DFT results

[DFT (LDA)] wurtzite BN: ΔE relative to P63/mmc = -48.09 meV atom⁻¹